Calculated properties

Compound, Space group, Case, Theory, Result
AlSiTe₃, #12, -, rVV10, bulk elastic modulus 29 GPa
GeSi₆C, #160, "ε_[11̄00] = +0.8%, uniaxial", HSEsol, volume per atom 18 Å^3/atom
CoSrO₆Br, #149, -, HSE06+BSE, Eb^exc of the direct-exciton ground state 1.074 eV; first bright exciton energy EX 2.151 eV
cesium pentafluoroaluminate (Cs₂AlF₅), #123, -, PBEsol+D3(BJ), effective mass of electrons 0.60 m₀
Sc₃Sn intermetallic, #194, cell parameters taken from Ti₃Sn, PBEsol, minimum optical phonon frequency ω_min at the Γ point (imaginary modes negative) 81.49 cm-1
TaMoCo2, Pmmm, -, MS1, DOS near EF (about ±0.2 eV) 0.885 states/eV per atom
InSbTe₄, #12, -, LDA, DOS near EF (about ±0.2 eV) 0.581 states/eV per atom
GaAl₂Cd₃Sb₃Te₃, #8, -, HSE06, volume per atom 32 Å^3/atom
ZrTe2, R-3m, -0.5% biaxial strain in the (0001) plane, rVV10, computed band-gap energy 0.0 eV
scandium gallium aluminum antimonide ScGa₄AlSb₆, #156, -, PBEsol, formation energy -0.1 eV/atom
calcium magnesium hydride CaMg₂H₆, #123, -, RPA@r2SCAN, formation energy -0.4 eV/atom
ordered CdSn₀.₅Si₀.₅P₂, #82, -2.4% (110) biaxial strain, PBEsol, volume per atom 22 Å^3/atom